Formula, Symmetry, Case, Functional, Remark, Result, lab value
cubic SrTiO3, "Pm-3m, cubic", substitutional Ta on the Sr site (Ta_Sr), HSE06 + a hydrogenic model with r2SCAN's band mass, "spin-orbit coupling matters here, and is left out; less sure for a partly filled d or f shell; the host's gap is unsure", ε(+2/+3) − E_v 3.33 eV; E_c − ε(+2/+3) 0.00 eV; ε(+1/+2) − E_v 3.33 eV; E_c − ε(+1/+2) 0.00 eV; ε(0/+1) − E_v 3.33 eV; E_c − ε(0/+1) 0.00 eV, -
monoclinic HfO2, -, "H-W pair (H_i–W_Hf), most stable configuration of each charge state", DD-r2SCAN, not checked against measurements, "ε(-1/0) − E_v 5.08 eV; d(E_T − E_V)/dp, 0/-1 level 45 meV/GPa; pressure coefficient of the depth of the (0/-1) charge transition level below the conduction band edge -37 meV/GPa", -
zinc blende Si0.5Ge0.5, -, "vacancy-vacancy pair (V_Si–V_Ge), ordered alloy, lowest-energy configuration for each charge state", HSEsol, the spin is unsure; not checked against measurements, "ε(-3/-2) − E_v 0.98 eV; d(E_T − E_V)/dp, -2/-3 level -43 meV/GPa; pressure coefficient of the depth of the (-2/-3) charge transition level below the conduction band edge 26 meV/GPa", -
C on S's site in free-standing monolayer 1T-ZrS2, -, -, r2SCAN+rVV10, the same atoms are lower as another defect; such values missed their lab check, ε(0/+2) − E_v 0.55 eV; E_c − ε(0/+2) 0.98 eV; defect level ε(+2/0) with respect to the vacuum level -6.25 eV; ε(-2/0) − E_v 0.95 eV; E_c − ε(-2/0) 0.59 eV; defect level ε(0/-2) with respect to the vacuum level -5.85 eV, -
beta-Ga2O3, "C2/m, monoclinic", "substitutional Mg on the Ga site (Mg_Ga), Ga site with 6 O ligands, mean bond length 2.00 Å, net spin moment 1 μB when the charge is 0 and 0 μB when it is -1", DD-r2SCAN, this level is far from its measurements, ε(-1/0) − E_v 1.60 eV; E_c − ε(-1/0) 3.95 eV, "Ga2O3 (β, C2/m): defect level above the valence band = 1.1 eV (single crystal, for Mg, acceptor (0/-), level assumed equal to activation energy, resistivity activation energy), defect level above the valence band = 1.05 eV (for Mg, acceptor, peak specific to Mg doping, approximate, PICTS)"
diamond-cubic Ge, "Fd-3m, cubic", "substitutional Mn atom (Mn_Ge), most stable configuration of each charge state", DD-r2SCAN, -, "ε(-1/0) − E_v 0.18 eV; d(E_T − E_V)/dp, 0/-1 level 7 meV/GPa; pressure coefficient of the depth of the (0/-1) charge transition level below the conduction band edge 42 meV/GPa", "Ge (Fd-3m): defect level above the valence band = 0.16 eV (for Mn, deep acceptor)"
β-Si3N4, P63/m, "vacancy of N, on the N site with 3 Si neighbours at a mean 1.73 Å, net spin 0 μB at charge +3 and 1 μB at charge +2", DD-r2SCAN, one charge is never the lowest (negative U), ε(+2/+3) − E_v 1.57 eV; E_c − ε(+2/+3) 5.38 eV, -
diamond cubic Si, Fd-3m, interstitial Ta, r2SCAN with HSE06 band edges, "a lower state may be missing; spin-orbit coupling matters here, and is left out; less sure for a partly filled d or f shell; a charge may not be stable", ε(+1/+2) − E_v 0.35 eV; E_c − ε(+1/+2) 0.79 eV; ε(0/+1) − E_v 0.56 eV; E_c − ε(0/+1) 0.58 eV, "Si (Fd-3m): defect level above the valence band = 0.19 eV (for Ta, double donor, probably interstitial), defect level above the valence band = 0.19 eV (single crystal, for Ta, double donor, interstitial Ta, DLTS), defect level below the conduction band = 0.58 eV (for Ta, donor, interstitial)"
wurtzite GaN, -, "O at an interstitial site (O_i), total spin moment of 1 μB in the -1 charge state and 0 μB in the -2 charge state, with a metastable structure in the -2 charge state", r2SCAN, one charge is never the lowest (negative U); this method missed its lab check, ε(-2/-1) − E_v 2.05 eV; E_c − ε(-2/-1) 0.31 eV, -
Al7BN8, "Cm, monoclinic", "substitutional As on the Al site (As_Al), alloy with ordered site occupancy, 4b crystallographic site with 4 adjacent nitrogen atoms, 1.90 Å away on average", HSE06, the host's gap may be too narrow, ε(0/+2) − E_v 3.13 eV; E_c − ε(0/+2) 1.92 eV; ε(-2/0) − E_v 4.23 eV; E_c − ε(-2/0) 0.83 eV, -
h-BN, -, substitutional Se on the N site (Se_N), HSE06, the host's gap may be too narrow; this method missed its lab check, ε(0/+1) − E_v 3.89 eV; E_c − ε(0/+1) 1.63 eV; ε(-1/0) − E_v 4.34 eV; E_c − ε(-1/0) 1.17 eV, -
ZnInGaO4, "R3m, rhombohedral", substitutional Be on the In site (Be_In), DD-RSH-CAM, a charge may not be stable; the host's gap may be too wide; this method missed its lab check, ε(+1/+2) − E_v 1.96 eV; E_c − ε(+1/+2) 2.50 eV, -
sinoite (Si2ON2), -, substitutional La on the Si site (La_Si), r2SCAN with HSE06 band edges, the carriers may be the host's own; less sure for a partly filled d or f shell; the host's gap may be too narrow; this method missed its lab check, ε(-1/0) − E_v 2.06 eV; E_c − ε(-1/0) 4.56 eV, -
zinc blende GaP, -, substitutional W on the Ga site (W_Ga), G0W0@r2SCAN + r2SCAN relaxation energies, "spin-orbit coupling matters here, and is left out; less sure for a partly filled d or f shell; not converged with the cell's size; not checked against measurements", ε(-1/0) − E_v 1.64 eV, -
bixbyite In2O3, Ia-3, "interstitial N, in its lowest form at each charge", HSE06, not checked against measurements, "ε(+1/+2) − E_v 2.11 eV; d(E_T − E_V)/dp, +2/+1 level -12 meV/GPa; pressure coefficient of the depth of the (+2/+1) charge transition level below the conduction band edge 50 meV/GPa", -
zinc blende GaSb, "F-43m, cubic", substitutional W on the Ga site (W_Ga), HSE06, "an unsure finite-size correction; spin-orbit coupling matters here, and is left out; less sure for a partly filled d or f shell", ε(0/+1) − E_v 0.36 eV; E_c − ε(0/+1) 0.52 eV, -
tetragonal PbTiO3, -, "substitutional As on the O site (As_O), Wyckoff 1b site, 1-fold coordinated by Ti, mean neighbour distance 1.76 Å", r2SCAN with HSE06 band edges, a charge may not be stable; the host's gap is unsure; this method missed its lab check, ε(0/+1) − E_v 1.49 eV; E_c − ε(0/+1) 1.56 eV; ε(-1/0) − E_v 1.50 eV; E_c − ε(-1/0) 1.56 eV, -
zinc blende AlP, -, substitutional W on the Al site (W_Al), HSE06, "spin-orbit coupling matters here, and is left out; less sure for a partly filled d or f shell; a charge may not be stable", ε(+1/+2) − E_v 0.04 eV; E_c − ε(+1/+2) 2.25 eV; ε(-1/0) − E_v 2.24 eV; E_c − ε(-1/0) 0.04 eV, -
Ta3N5, Cmcm, interstitial F, G0W0@r2SCAN + r2SCAN relaxation energies, a lower state may be missing; the guest may have taken a host atom's site; not converged with the cell's size; not checked against measurements, ε(+1/+3) − E_v 0.68 eV, -
Cu_Se in free-standing monolayer 2H-MoSe2, -, -, rev-vdW-DF2, such values missed their lab check, ε(0/+1) − E_v 0.38 eV; E_c − ε(0/+1) 1.11 eV; defect level ε(+1/0) with respect to the vacuum level -5.15 eV; ε(-1/0) − E_v 1.26 eV; E_c − ε(-1/0) 0.24 eV; defect level ε(0/-1) with respect to the vacuum level -4.28 eV, -
C, Fd-3m, "Ge on C's site next to a vacancy of C, net spin 1 μB at charge +1 and 2 μB at charge 0", DD-r2SCAN, -, ε(0/+1) − E_v 0.44 eV; E_c − ε(0/+1) 5.15 eV, -
3C-SiC, F-43m, Al on C's site, r2SCAN with HSE06 band edges, an unsure finite-size correction; a charge may not be stable; this method missed its lab check, ε(+2/+3) − E_v 0.80 eV; E_c − ε(+2/+3) 1.43 eV, -
α-quartz SiO2, "P3_221, trigonal", substitutional Na on the Si site (Na_Si), r2SCAN with HSE06 band edges, the host's gap may be too narrow; the carriers probably lie mostly on the host's atoms, ε(0/+1) − E_v 2.64 eV; E_c − ε(0/+1) 5.15 eV; ε(-1/0) − E_v 3.04 eV; E_c − ε(-1/0) 4.75 eV, -
In on Sn's site in free-standing monolayer 1T-SnSe2, -, -, r2SCAN+rVV10, one charge is never the lowest in HSE06 (negative U); such values missed their lab check, ε(0/+1) − E_v 0.17 eV; E_c − ε(0/+1) 0.94 eV; defect level ε(+1/0) with respect to the vacuum level -6.17 eV; ε(-1/0) − E_v 0.41 eV; E_c − ε(-1/0) 0.69 eV; defect level ε(0/-1) with respect to the vacuum level -5.92 eV, -
MgAl2O4 spinel, -, substitutional H on the O site (H_O), r2SCAN with HSE06 band edges, a charge may not be stable; the host's gap may be too narrow; the carriers probably lie mostly on the host's atoms; this method missed its lab check, ε(-1/+1) − E_v 6.66 eV; E_c − ε(-1/+1) 0.53 eV, -
corundum (Al2O3), -, substitutional Si on the O site (Si_O), r2SCAN with HSE06 band edges, an unsure finite-size correction; the host's gap may be too narrow, ε(+4/+6) − E_v 1.61 eV; E_c − ε(+4/+6) 6.50 eV; ε(+3/+4) − E_v 4.37 eV; E_c − ε(+3/+4) 3.74 eV; ε(+1/+3) − E_v 4.82 eV; E_c − ε(+1/+3) 3.29 eV, -
interstitial Ge in fluorinated silica glass (SiOF) containing 7% F, -, "lowest-energy site per supercell, averaged over supercells", DD-PBE0 on r2SCAN geometries, not checked against measurements; the glass is a bond-switching model, ε(+1/+2) − E_v 4.77 eV; ε(0/+1) − E_v 6.30 eV, -
ordered Ge0.25Si0.75, "P-4m2, tetragonal", "substitutional Sr on the Ge site (Sr_Ge), ordered alloy", G0W0@r2SCAN + r2SCAN relaxation energies, not converged with the cell's size; not checked against measurements, ε(-1/0) − E_v 0.64 eV, -
ordered Sc0.125Al0.875N, "Cm, monoclinic", "B at an interstitial site (B_i), ordered alloy", G0W0@r2SCAN + r2SCAN relaxation energies, a lower state may be missing; the host's gap may be too narrow; not converged with the cell's size; not checked against measurements, ε(+1/+2) − E_v 3.28 eV, -
"interstitial metal impurity, Ru, in hydrogenated amorphous Si with 10 at.% H", -, "lowest-energy site per supercell, averaged over supercells", PBEsol on r2SCAN geometries, not checked against measurements; a learned potential made the glass; an electronic state is unsure; charge or spin leaves the guest in some cells, ε(0/+1) − E_v 0.03 eV, -
Dy2O3, Ia-3, interstitial Cl, HSE06, a lower state may be missing; the guest may have taken a host atom's site; a charge may not be stable; the host's gap may be too narrow; this method missed its lab check; 4f levels left out, ε(0/+1) − E_v 1.51 eV; E_c − ε(0/+1) 3.96 eV; ε(-1/0) − E_v 1.51 eV; E_c − ε(-1/0) 3.96 eV, -
an extra Cu atom in amorphous SiBCN with 8% H, -, mean over cells' lowest sites, DD-PBE0 on r2SCAN geometries, "not checked against measurements; the glass is a bond-switching model; the guest binds to a flaw of the glass in some cells; a charge between them is left out, as it didn't stay on the guest", ε(-1/+1) − E_v 2.07 eV, -